Task: estimate the MACE-MPA-0 (machine-learned potential) result for SrMgAlTaO6 (space group F-43m) (remark: doubtful: the cell and its end members may not have kept one structure).
Answer: E_mix (ref. Sr₂AlTaO₆ and Mg₂AlTaO₆, both Fm-3m) 12.29 meV/atom